Relaxed structures from a DFT study of the aqueous cleavage of the V-O bond of VO(OH)2-OVO(OH)2 (a cluster model of V2O5) by acid hydrolysis with H3O⁺; 3 further explicit waters, hydrolysis

They can include metastable forms and fragments. Learned potentials proposed many of the starting structures.

The products' complex (13 H, 11 O and 2 V atoms, charge +1, singlet), relaxed in B3LYP-D4 in a continuum of water:
26
pbc="F F F"
O -0.484 4.041 0.224
V -0.847 2.511 0.307
O -2.571 2.277 0.701
O 0.177 1.809 1.583
O -0.516 1.698 -1.223
V 0.055 -1.701 0.379
O -0.162 -0.922 1.773
O 1.583 -1 -0.471
O 0.304 -3.251 0.661
O 2.612 1.168 0.325
O -1.539 -1.495 -0.645
O -3.486 -0.217 0.117
O 3.322 -2.509 -1.58
H -3.173 3.017 0.896
H 0.021 0.84 1.738
H 2.275 -1.618 -0.915
H 2.031 -0.115 -0.153
H 3.354 1.015 0.932
H 2.956 -2.972 -2.351
H -3.854 -0.616 0.922
H -1.844 -2.228 -1.208
H -0.108 2.151 -1.982
H -3.218 0.704 0.367
H 1.895 1.551 0.876
H -2.403 -0.921 -0.293
H 3.619 -3.215 -0.982

The products' complex (13 H, 11 O and 2 V atoms, charge +1, singlet), relaxed in B3LYP-D4 in a continuum of water:
26
pbc="F F F"
O 1.795 -1.051 2.779
V 0.767 0.359 3.015
O -0.921 -0.099 2.664
O 1.223 1.613 1.834
O 0.956 0.854 4.497
V 0.25 -1.308 -0.991
O -0.369 -2.62 -1.673
O -1.35 -0.663 0.064
O 1.063 -1.823 0.308
O -2.511 1.402 -1.177
O 1.825 -1.271 -2.343
O -0.695 -0.053 -2.618
O 1.084 0.727 -0.753
H -1.644 -0.071 3.315
H 1.586 2.481 2.084
H -1.861 0.108 -0.305
H -1.13 -0.615 -3.278
H 1.66 -1.435 1.866
H 1.141 1.097 0.16
H -2.297 2.293 -0.855
H 2.575 -0.717 -2.064
H -3.467 1.406 -1.348
H -1.212 -0.486 1.031
H -1.385 0.577 -2.306
H 2.19 -2.138 -2.59
H 0.726 1.431 -1.316

The products' complex (13 H, 11 O and 2 V atoms, charge +1, singlet), relaxed in B3LYP-D4 in a continuum of water:
26
pbc="F F F"
O 2.153 0.238 -0.582
V 1.015 1.304 0.694
O 2.167 2.063 1.491
O 0.496 -0.572 1.377
O 0.424 2.249 -0.481
V -2.56 0.146 -0.706
O -3.881 -0.304 -1.43
O -2.873 1.236 0.665
O -1.671 -1.266 -0.07
O 2.73 -1.996 0.841
O 0.802 -0.485 -2.702
O -0.549 1.783 1.939
O -1.553 1 -1.885
H 1.219 -1.245 1.285
H -0.304 -0.938 0.913
H -3.752 1.572 0.911
H -1.999 -2.178 -0.162
H 3.441 -2.019 1.502
H 2.723 -2.876 0.43
H 2.556 -0.576 -0.189
H 1.648 -0.058 -1.41
H 0.7 -1.449 -2.751
H -1.453 1.645 1.548
H -0.547 1.329 2.799
H -0.104 -0.139 -2.572
H -0.826 1.535 -1.455

The reactants' complex (13 H, 11 O and 2 V atoms, charge +1, singlet), relaxed in B3LYP-D4 in a continuum of water:
26
pbc="F F F"
O -0.353 -2.437 0.516
V -0.018 -1.432 -0.644
O 0.801 -0.004 -2.269
O -0.547 -2.377 -2.066
O -1.325 -0.203 -0.52
V -2.195 0.993 0.421
O -3.692 1.041 -0.068
O -2.135 0.557 2.144
O -1.43 2.588 0.192
O 0.427 -0.142 2.976
O 1.914 -2.253 -1.062
O 1.178 2.141 -0.609
O 1.225 -0.284 0.495
H 1.649 -0.309 -2.629
H -0.381 -1.942 -2.922
H -2.94 0.352 2.652
H 0.982 0.89 -1.897
H -1.93 3.336 -0.18
H 0.952 -0.257 1.469
H -0.524 0.059 2.833
H 2.542 -2.132 -0.329
H 0.444 -1.001 3.427
H 1.824 2.859 -0.526
H 0.307 2.499 -0.325
H 1.907 -3.203 -1.267
H 1.317 0.659 0.189
